DFT results

Compound, Symmetry, System, Method, WF [eV]
BaIrGa2, R-3m, "(11-20) surface, 12.8 Å film", GGA-PBEsol, 3.3
Nb4SiBi2(1 0 0) surface, I4/mcm, thickness t = 10.5 Å, HSE, 4.4